- alpha-quartz silicon dioxide (space group #154), C_Si–Li_i pair, charge +1, atom: C with 4 O at 1.37 to 1.43 Å, part of the defect: PBEsol ΔSCF on r2SCAN geometries (remark: such values missed their lab check) C 1s binding energy minus that of carbon substituting for silicon in charge state 0 1.13 eV